{"formula": "Cd7ZnS8", "sg": "P3m1", "xc": "DFT (LDA)", "directionally averaged hole effective mass (harmonic mean) [m_0]": 0.298}
{"formula": "ordered Sc0.75In0.25N", "sg": "Cmmm", "case": "(001) in-plane biaxial strain of +1.2%", "xc": "DFT (PBEsol)", "directionally averaged hole effective mass (harmonic mean) [m_0]": 0.363, "strain energy per atom [meV/atom]": 4.513, "mean biaxial stress (tension positive) [GPa]": 5.175}